We ran HSE03 on tetragonal CoPtCu₂Al₄ (space group P4mm, No. 99) and found that its magnetic moment is 0.14 μB per atom.
When tetragonal Tl₂MnSnTe₄ (space group I-42m, No. 121) (-2% biaxial strain in the (001) plane) is calculated with BLYP, the magnetic moment is 0.00 μB per atom.
We ran rev-vdW-DF2+U on tetragonal Sr₂FeTaO₆ (space group P4/mmm, No. 123) and found that its magnetic moment is 0.50 μB per atom.
When monoclinic FeCd₂SeTe₂ (space group C2/m, No. 12) (on the lattice of FeGe2SeTe2) is calculated with hybrid DFT (HSE06) (remark: doubtful: the cell's symmetry or starting geometry may have kept it from a lower structure), the magnetic moment is 0.00 μB per atom.
When monoclinic MoPt₃S₈ (space group C2/m, No. 12) is calculated with r2SCAN+rVV10 (remark: not the ground state), the magnetic moment is 0.17 μB per atom.
When rhombohedral La₂NiVO₆ (space group R-3, No. 148) is calculated with hybrid DFT (HSE06) (remark: not the ground state), the magnetic moment is 0.30 μB per atom.
We ran mBEEF on Sr2LaFe3O9 (space group P-3m1) and found that its magnetic moment is 0.80 μB per atom.
When trigonal W₃VS₆Se₂ (space group P3m1, No. 156) (at 4 GPa) is calculated with HSE03, the magnetic moment is 0.08 μB per atom.